Simulation summary

| crystal | symmetry | method | remark | ΔEf [eV/atom] |
|---|---|---|---|---|
| Zr2NbSb | #123 | SOGGA | - | -0.46 |
| Mo4SiC2P | #187 | SCAN | doubtful: it includes the strain energy of another functional's geometry | -0.10 |
| Cu2HgZrS2Te2 | C2 | PET-OMat-S (machine-learned potential) | - | -0.45 |
| Hf2NbB4 | #71 | LDA | - | -0.86 |
| Y2MnNi4As3 | #115 | SevenNet-l3i5 (machine-learned potential) | - | -0.72 |
| BaCaSn2O6 | P4/mmm | LDA | doubtful: it includes the strain energy of another functional's geometry | -2.55 |
| K2AsGeH | #11 | r²SCAN+rVV10 | - | -0.41 |
| RbCuMgS2 | Cmme | r2SCAN | - | -1.20 |
| silver aluminium diselenide | #38 | HSE06 | doubtful: it includes the strain energy of another functional's geometry | -0.62 |
| KU2S6 | Immm | r2SCAN | doubtful: this method may have relaxed the cell to another structure than the given one | -1.54 |
| Sr2MgRhO6 | R-3 | rSCAN | doubtful: it includes the strain energy of another functional's geometry | -2.21 |
| Pd6CoNi2Sn3 | #12 | r2SCAN | - | -0.30 |
| Ti3N2 | R-3c | r2SCAN | - | -1.65 |
| NaTbO2 | #166 | MACE-MPA-0 (machine-learned potential) | - | -2.92 |
| Ti3S4Te2 | #164 | rev-vdW-DF2 | - | -1.23 |
| CaSnS2 | #123 | vdW-DF-cx | - | -1.54 |